Calculated properties

compound; case; theory; remark; principal ⁴⁵Sc hyperfine value (smallest in size) [MHz]; principal ⁴⁵Sc hyperfine value (middle in size) [MHz]; principal ⁴⁵Sc hyperfine value (largest in size) [MHz]; core-polarization part of the isotropic ⁴⁵Sc hyperfine coupling [MHz]
monoclinic hafnium oxide; Sc–Ti complex (Sc(Hf)–Ti(Hf)), charge 0, spin 1/2, about C1 symmetry, nucleus: Sc with 7 O at 2.12 to 2.32 Å, part of the defect, 2.19 Å from the atom with the most spin; DFT-HSE06; "transition-metal guests' couplings missed their lab check; a lower, rearranged state exists"; -11.3; -12.5; -13.0; 1.20